{"formula": "monoclinic SnSr5Te6", "sg": "C2/m, No. 12", "xc": "r2SCAN+rVV10", "field gradient Vzz (Sn) [×10²¹ V/m²]": -0.192, "field gradient's asymmetry (Sn)": 0.24}
{"formula": "Zr2Cu", "sg": "I4/mmm", "xc": "DFT (r2SCAN)", "field gradient Vzz (Zr) [×10²¹ V/m²]": -0.79, "field gradient's asymmetry (Zr)": 0.00, "quadrupole coupling size (Zr) [MHz]": 3.35, "highest NQR line (Zr) [MHz]": 1.01, "field gradient Vzz (Cu) [×10²¹ V/m²]": -3.19, "field gradient's asymmetry (Cu)": 0.00}
{"formula": "cubic In2Ru3La5", "sg": "I2_13, No. 199", "xc": "DFT (r2SCAN)", "field gradient Vzz (Ru) [×10²¹ V/m²]": -15.3, "field gradient's asymmetry (Ru)": 0.69, "quadrupole coupling size (Ru) [MHz]": 170, "highest NQR line (Ru) [MHz]": 47.3, "field gradient Vzz (In) [×10²¹ V/m²]": 10.8, "field gradient's asymmetry (In)": 0.00}
{"formula": "rhombohedral Al3FeHf2", "sg": "R-3m, No. 166", "xc": "DFT (r2SCAN)", "field gradient Vzz (Al) [×10²¹ V/m²]": -1.47, "field gradient's asymmetry (Al)": 0.28, "quadrupole coupling size (Al) [MHz]": 5.22, "highest NQR line (Al) [MHz]": 1.54}
{"formula": "orthorhombic Zn3Au9La2", "sg": "C222, No. 21", "xc": "DFT (r2SCAN)", "field gradient Vzz (La) [×10²¹ V/m²]": -2.38, "field gradient's asymmetry (La)": 0.03, "quadrupole coupling size (La) [MHz]": 11.8, "highest NQR line (La) [MHz]": 2.54}
{"formula": "orthorhombic Tl2CsF7", "sg": "Cmmm, No. 65", "xc": "DFT (r2SCAN)", "field gradient Vzz (Cs) [×10²¹ V/m²]": 7.26, "field gradient's asymmetry (Cs)": 1, "quadrupole coupling size (Cs) [MHz]": 0.602, "highest NQR line (Cs) [MHz]": 0.115, "field gradient Vzz (Tl) [×10²¹ V/m²]": -8.94, "field gradient's asymmetry (Tl)": 0.72}
{"formula": "orthorhombic AlGaHf2", "sg": "Amm2, No. 38", "xc": "DFT (r2SCAN)", "field gradient Vzz (Ga) [×10²¹ V/m²]": 5.90, "field gradient's asymmetry (Ga)": 0.15, "quadrupole coupling size (Ga) [MHz]": 24.4, "highest NQR line (Ga) [MHz]": 12.2, "field gradient Vzz (Al) [×10²¹ V/m²]": 1.48, "field gradient's asymmetry (Al)": 0.48}
{"formula": "rhombohedral ZnSnB2O6", "sg": "R-3, No. 148", "xc": "DFT (r2SCAN)", "field gradient Vzz (Zn) [×10²¹ V/m²]": -1.72, "field gradient's asymmetry (Zn)": 0.00, "quadrupole coupling size (Zn) [MHz]": 5.07, "highest NQR line (Zn) [MHz]": 1.52, "field gradient Vzz (Sn) [×10²¹ V/m²]": -2.54, "field gradient's asymmetry (Sn)": 0.00}
{"formula": "monoclinic SnCrS2", "sg": "C2/m, No. 12", "xc": "DFT (r2SCAN)", "field gradient Vzz (S) [×10²¹ V/m²]": 4.04, "field gradient's asymmetry (S)": 0.05, "quadrupole coupling size (S) [MHz]": 6.78, "highest NQR line (S) [MHz]": 3.39}
{"formula": "hexagonal Rh6BaSiSb3", "sg": "P-6m2, No. 187", "xc": "DFT (r2SCAN)", "field gradient Vzz (Ba) [×10²¹ V/m²]": -0.57, "field gradient's asymmetry (Ba)": 0.00, "quadrupole coupling size (Ba) [MHz]": 3.24, "highest NQR line (Ba) [MHz]": 1.62, "field gradient Vzz (Si) [×10²¹ V/m²]": -0.01, "field gradient Vzz (Sb) [×10²¹ V/m²]": 11.9}
{"formula": "Ba2Ni2Zn7", "sg": "P-1", "xc": "DFT (r2SCAN)", "field gradient Vzz (Ba) [×10²¹ V/m²]": -8.63, "field gradient's asymmetry (Ba)": 0.59, "quadrupole coupling size (Ba) [MHz]": 49.2, "highest NQR line (Ba) [MHz]": 26.0, "field gradient Vzz (Ni) [×10²¹ V/m²]": -2.10, "field gradient's asymmetry (Ni)": 0.37}
{"formula": "monoclinic C6H6ClNO2S", "sg": "Cc, No. 9", "xc": "r2SCAN+rVV10", "field gradient Vzz (N) [×10²¹ V/m²]": -8.59, "field gradient's asymmetry (N)": 0.48, "quadrupole coupling size (N) [MHz]": 4.24, "highest NQR line (N) [MHz]": 3.69, "field gradient Vzz (S) [×10²¹ V/m²]": 2.35, "field gradient's asymmetry (S)": 0.05}
{"formula": "Tb5Zr3Ni16As12", "sg": "P-62m", "xc": "DFT (r2SCAN)", "field gradient Vzz (Zr) [×10²¹ V/m²]": -4.25, "field gradient's asymmetry (Zr)": 0.40, "quadrupole coupling size (Zr) [MHz]": 18.1, "highest NQR line (Zr) [MHz]": 5.27}
{"formula": "orthorhombic AuCu2Pd6", "sg": "Fmmm, No. 69", "xc": "DFT (r2SCAN)", "field gradient Vzz (Cu) [×10²¹ V/m²]": -0.68, "field gradient's asymmetry (Cu)": 0.47, "quadrupole coupling size (Cu) [MHz]": 3.63, "highest NQR line (Cu) [MHz]": 1.88}
{"formula": "Mg3Rh2IrSn3", "sg": "P-62m", "xc": "DFT (r2SCAN)", "field gradient Vzz (Sn) [×10²¹ V/m²]": 12.5, "field gradient's asymmetry (Sn)": 0.57}
{"formula": "monoclinic Co6Fe", "sg": "C2/m, No. 12", "xc": "DFT (r2SCAN)", "field gradient Vzz (Fe) [×10²¹ V/m²]": 0.40, "field gradient's asymmetry (Fe)": 0.67}